Calculated properties

Q: What does dielectric-dependent range-separated hybrid r2SCAN give for W on S's site in free-standing monolayer WSSe (Janus 2H) (remark: such values missed their lab check)?
A: The transition level above valence band (+2/+1) is -0.22 eV, the transition level below conduction band (+2/+1) is 2.98 eV, the transition level relative to the vacuum level (+2/+1) is -6.34 eV, the transition level above valence band (+1/0) is 1.07 eV, the transition level below conduction band (+1/0) is 1.70 eV and the transition level relative to the vacuum level (+1/0) is -5.05 eV.

Task: estimate the ωB97M-V//ωB97X-D3(BJ) result for gaseous TaCl2(NMe2)⁻ (anion of: dichloro(dimethylamido)tantalum) (remark: a ground state's spin is unsure).
Answer: ground-state spin multiplicity 2

Task: estimate the r2SCAN result for the Σ17 (223)[1-10] symmetric tilt grain boundary in bcc W (remark: this method missed its lab check).
Answer: grain boundary energy 2.442 J/m² and excess volume per area 0.23 Å

Q: What does HSE06 on r2SCAN geometries give for an In atom (bonded to 5 O; to 4 O without the defect; 3.88 Å from the defect) at interstitial H (charge +1; as a hydroxyl; nearest metals Zn at 2.4 Å, In at 2.6 Å, In at 2.7 Å, Ga at 2.9 Å and In at 3.4 Å) in low-density a-InGaZnO4 model with ρ = 5.53 g·cm⁻³ (remark: such values missed their lab check, which had only other elements; a learned potential made the glass; includes a lasting rearrangement of the glass)?
A: The quadrupole coupling C_Q of ¹¹⁵In is -225 MHz.